rock salt LiI by hybrid DFT (HSE06) => computed minimum direct band gap 5.533 eV [experiment: band gap = 6.1 eV (rock salt, mostly low-temperature values)]
Cu-Al compound Cu2Al3 in P-3m1, #164, -1% (0001) biaxial strain by EAM (force field) => volume per atom 13.6 Å^3/atom